compound  system  method  remark  result
amorphous In-Ga oxide (In:Ga = 1:2)  O atom (bonded to 1 In and 2 Ga; 3.01 Å from the defect) at an O vacancy holding two H (charge +2; as one H on metal and a hydroxyl; the missing O was bonded to 2 In and 1 Ga; nearest metals Ga at 1.9 Å, In at 2.7 Å, Ga at 3.0 Å, Ga at 3.2 Å and In at 3.4 Å)  DFT-r2SCAN  such values missed their lab check; a learned potential made the glass  ¹⁷O quadrupole coupling C_Q (eQV_zz/h) 5.01 MHz; quadrupolar asymmetry parameter ηQ 0.78
amorphous In-Ga oxide (In:Ga = 2:1)  O atom (bonded to 1 In and 2 Ga; 2.59 Å from the defect) at an O vacancy with one H 2.8 Å away (charge -1; as H on metal; the missing O was bonded to 2 In and 2 Ga; the metals nearest to the vacant site are In at 1.8 Å, Ga at 1.9 Å, In at 2.2 Å, Ga at 2.5 Å and Ga at 3.6 Å)  DFT-r2SCAN  such values missed their lab check; a learned potential made the glass; metals trap two of the electrons, and in HSE06 such forms are almost never as stable as charge +1; includes a lasting rearrangement of the glass  ¹⁷O quadrupole coupling C_Q (eQV_zz/h) 4.56 MHz; quadrupolar asymmetry parameter ηQ 0.33
amorphous In-Ga oxide (In:Ga = 1:5)  O atom (bonded to 2 In and 1 Ga at 1.80 to 2.19 Å), defect-free, quenched sample 8  LAK on r2SCAN geometries  such values missed their lab check; a learned potential made the glass  ¹⁷O quadrupole coupling C_Q (eQV_zz/h) 3.93 MHz
amorphous Ga-Zn oxide (Ga:Zn = 2:1)  O atom (bonded to 3 Ga; 2.45 Å from the defect) at an O vacancy holding one H (charge -1; as H on metal; the missing O was bonded to 3 Ga; nearest metals Ga at 1.5 Å, Ga at 1.7 Å, Ga at 2.1 Å, Zn at 3.6 Å and Ga at 3.6 Å)  HSE06 on r2SCAN geometries  such values missed their lab check; a learned potential made the glass; metals trap two of the electrons  ¹⁷O quadrupole coupling C_Q (eQV_zz/h) 5.42 MHz
amorphous Ga-Zn oxide (Ga:Zn = 5:1)  O atom (neighbours Ga at 1.83 Å (which has 4 O), Ga at 1.88 Å (4 O), Ga at 1.90 Å (4 O); 3.55 Å from the defect) at an O vacancy with one H 3.9 Å away (charge +1; as H on metal; the missing O was bonded to 3 Ga; the metals nearest to the vacant site are Ga at 1.8 Å, Ga at 2.1 Å, Ga at 2.4 Å, Ga at 2.9 Å and Ga at 3.2 Å)  LAK on r2SCAN geometries  such values missed their lab check; a learned potential made the glass  ¹⁷O quadrupole coupling C_Q (eQV_zz/h) 5.25 MHz; quadrupolar asymmetry parameter ηQ 0.02
amorphous In-Ga-O with In:Ga = 3:1  O atom (bonded to 3 In and 1 Ga; 3.99 Å from the defect) at interstitial H (charge +1; as a hydroxyl; nearest metals Ga at 2.4 Å, In at 2.6 Å, In at 2.7 Å, In at 3.4 Å and In at 3.6 Å)  HSE06 on r2SCAN geometries  such values missed their lab check; a learned potential made the glass  ¹⁷O quadrupole coupling C_Q (eQV_zz/h) 2.30 MHz
a-In–Ga–Zn–O with cation ratio In:Ga:Zn = 2:1:3  O atom (bonded to 4 Zn; 2.95 Å from the defect) at an O vacancy holding one H (charge +1; as H on metal; the missing O was bonded to 1 In and 2 Zn; nearest metals Zn at 1.8 Å, In at 2.0 Å, Zn at 2.6 Å, Zn at 3.4 Å and Zn at 3.4 Å)  HSE06 on r2SCAN geometries  such values missed their lab check; a learned potential made the glass; the sign means little, as η is near 1  ¹⁷O quadrupole coupling C_Q (eQV_zz/h) -1.11 MHz
amorphous In-Ga-Zn oxide (In:Ga:Zn = 1:3:6)  O atom (bonded to 3 Ga; to 3 Ga and 1 Zn without the defect; 2.27 Å from the defect) at an O vacancy (charge +2; the missing O was bonded to 1 Ga and 3 Zn; nearest metals Zn at 2.2 Å, Ga at 2.3 Å, Zn at 2.5 Å, Zn at 2.6 Å and Ga at 3.1 Å)  DFT-r2SCAN  such values missed their lab check; a learned potential made the glass; includes a lasting rearrangement of the glass  ¹⁷O quadrupole coupling C_Q (eQV_zz/h) 5.65 MHz; quadrupolar asymmetry parameter ηQ 0.36
a-In–Ga–Zn–O with cation ratio In:Ga:Zn = 1:4:1  O atom (bonded to 1 In and 2 Ga at 1.86 to 2.11 Å), defect-free, quenched sample 7  LAK on r2SCAN geometries  such values missed their lab check; a learned potential made the glass  ¹⁷O quadrupole coupling C_Q (eQV_zz/h) 5.17 MHz
a-In–Ga–Zn–O with cation ratio In:Ga:Zn = 4:2:3  O atom (bonded to 2 Ga and 2 Zn; to 1 In, 2 Ga and 1 Zn without the defect; 3.34 Å from the defect) at an O vacancy with one H 2.7 Å away (charge -1; as H on metal; the missing O was bonded to 1 In, 1 Ga and 1 Zn; the metals nearest to the vacant site are Zn at 1.8 Å, In at 1.8 Å, In at 2.8 Å, In at 2.9 Å and Ga at 3.1 Å)  LAK on r2SCAN geometries  such values missed their lab check; a learned potential made the glass; metals trap two of the electrons, and in HSE06 such forms are almost never as stable as charge +1  ¹⁷O quadrupole coupling C_Q (eQV_zz/h) -2.31 MHz
amorphous InGaZnO4 of low density (5.24 g/cm³)  O atom (bonded to 1 In, 2 Ga and 1 Zn; to 1 In, 1 Ga and 2 Zn without the defect; 2.65 Å from the defect) at an O vacancy holding one H (charge -1; as H on metal; the missing O was bonded to 2 In and 1 Zn; nearest metals In at 1.5 Å, In at 1.8 Å, Zn at 2.1 Å, Ga at 3.3 Å and Zn at 3.5 Å)  HSE06 on r2SCAN geometries  such values missed their lab check; a learned potential made the glass; it may ionize in a larger cell; metals trap two of the electrons, and in HSE06 such forms are almost never as stable as charge +1  ¹⁷O quadrupole coupling C_Q (eQV_zz/h) -2.79 MHz
a-In–Ga–Zn–O with cation ratio In:Ga:Zn = 5:1:3  O atom (bonded to 2 In and 2 Zn; 2.55 Å from the defect) (the higher in coupling of 2 such) at an O vacancy with one H 3.0 Å away (charge -1; as H on metal; the missing O was bonded to 1 Ga and 2 Zn; the metals nearest to the vacant site are Ga at 1.6 Å, Zn at 1.7 Å, Zn at 2.0 Å, Zn at 3.0 Å and Zn at 3.2 Å)  LAK on r2SCAN geometries  such values missed their lab check; a learned potential made the glass; it may ionize in a larger cell; metals trap two of the electrons, and in HSE06 such forms are almost never as stable as charge +1  ¹⁷O quadrupole coupling C_Q (eQV_zz/h) 2.43 MHz
amorphous In-Zn-O with In:Zn = 2:1  O atom (bonded to 2 In and 2 Zn at 1.98 to 2.23 Å), defect-free, quenched sample 6  r2SCAN with semicore states  such values missed their lab check; a learned potential made the glass  ¹⁷O quadrupole coupling C_Q (eQV_zz/h) 1.39 MHz
a-In–Ga–Zn–O with cation ratio In:Ga:Zn = 3:2:1  O atom (bonded to 4 In at 2.13 to 2.30 Å), defect-free, quenched sample 3  LAK on r2SCAN geometries  such values missed their lab check; a learned potential made the glass  ¹⁷O quadrupole coupling C_Q (eQV_zz/h) -1.51 MHz
amorphous Ga-Zn-O with Ga:Zn = 1:1  O atom (bonded to 3 Ga at 1.87 to 1.89 Å), defect-free, quenched sample 6  r2SCAN with semicore states  such values missed their lab check; a learned potential made the glass  ¹⁷O quadrupole coupling C_Q (eQV_zz/h) 5.35 MHz
amorphous In-Zn-O with In:Zn = 5:1  O atom (bonded to 3 In and 1 Zn; to 4 In and 1 Zn without the defect; 3.60 Å from the defect) at an O vacancy (charge 0; the missing O was bonded to 2 In and 1 Zn; nearest metals In at 1.2 Å, In at 2.1 Å, Zn at 2.2 Å, Zn at 3.1 Å and In at 3.4 Å)  DFT-r2SCAN  such values missed their lab check; a learned potential made the glass  ¹⁷O quadrupole coupling C_Q (eQV_zz/h) -2.57 MHz; quadrupolar asymmetry parameter ηQ 0.67